Simulation summary

We ran PBEsol on In3Al4P4As3 (R3m) and found that its ΔEf is -0.35 eV/atom.
We ran PBEsol+D3(BJ) on GaAl2As3 (C2221, #20) (remark: doubtful) and found that its conduction-band effective mass is 0.32 mₑ.